DFT results

| Compound | Case | Theory | Remark | ΔEb (positive if bound) with respect to H_i 7.3 Å deep in the GaAs, EF at midgap(GaAs) [eV] | Binding energy (positive if bound) relative to interstitial H 7.3 Å into the GaAs, Fermi level at the CBM of GaAs [eV] |
|---|---|---|---|---|---|
| ordinary As-As bond with an additional hydrogen atom close to the interface between an Al2O3 overlayer and As-terminated GaAs(001) | 1.0 Å below the upper Al2O3/As-terminated GaAs(001) interface (interface 1), in the GaAs | r2SCAN | one site in one model; not checked against measurements | 1.14 | 1.52 |